Calculated properties

At the r2SCAN+rVV10 level, Cs2Li2VTe4 [C222] shows a states at the Fermi level of 0.17 per eV per atom.

According to r²SCAN, Pd4AuGa [Cmmm] has a states at the Fermi level of 0.36 per eV per atom.

At the r²SCAN level, ordered Na2ZnSn0.5Ge0.5 [Amm2] shows a states at the Fermi level of 0.073 per eV per atom.

At the r²SCAN level, Hf3Mn8Ga [P3m1] shows a states at the Fermi level of 0.62 per eV per atom.

At the r²SCAN level, Tb2RuB6 [Pbam] shows a states at the Fermi level of 0.084 per eV per atom.

At the r²SCAN level, Ba8PdIn2 [C2/m] shows a states at the Fermi level of 0.42 per eV per atom.

According to r2SCAN+U, BaW4O12 [Im-3m] has a states at the Fermi level of 0.17 per eV per atom.

According to r²SCAN, FePt3Al [C2/c] has a states at the Fermi level of 0.42 per eV per atom.